We ran transition-state theory on r²SCAN+rVV10 on H2 adsorbed on a full inhibitor layer of hexamethyldisilazane (bound by SiMe3(NHSiMe3) + H* → SiC3H9* + SiC3H11N; 2.8 per nm²) on amorphous SiO2 with 4.1×10¹⁴ OH/cm² (1.45 nm² supercell, gas pressure 10 Pa) (remark: this method missed its lab check on layers' densities and losses; one patch of a glass that a learned potential made; the slab has a lower form) and found that its log10 of the equilibrium site occupancy (fraction of sites) by the intact molecule at 250 °C, neglecting reactions is -6.7. When H2 adsorbed on β-Si3N4(0001) with 6.0 OH and 6.0 NH per nm², carrying the product of O-H* + MoF6 → O-MoF5* + HF (1.50 nm² supercell, gas pressure 10 Pa) is calculated with transition-state theory on r²SCAN+rVV10 (remark: not checked against measurements; the slab has a lower form), the log10 of the equilibrium site occupancy (fraction of sites) by the intact molecule at 250 °C, neglecting reactions is -7.7. When triethylaluminium adsorbed on a full inhibitor layer of aniline (bound by aniline → C6H6N* + ½ H2; 2.0 per nm²) on bare W(110) surface (1.48 nm² supercell, gas pressure 10 Pa) is calculated with transition-state theory on r²SCAN+rVV10 (remark: not checked against measurements; the inhibitors move aside, over an unknown barrier; with estimated vibrations), the log10 of the equilibrium site occupancy (fraction of sites) by the intact molecule at 250 °C, neglecting reactions is 0.0. When Mo(CO)6 adsorbed on a full inhibitor layer of ethanol (bound by EtOH + OH* → C2H5O* + H2O; 5.4 per nm²) on amorphous Al2O3 with 7.2×10¹⁴ OH/cm² (1.11 nm² supercell, gas pressure 10 Pa) is calculated with transition-state theory on HSE06-D3(BJ)//r²SCAN+rVV10 (remark: not checked against measurements; one patch of a glass that a learned potential made; the slab has a lower form; with estimated vibrations), the log10 of the equilibrium site occupancy (fraction of sites) by the intact molecule at 250 °C, neglecting reactions is -7.6.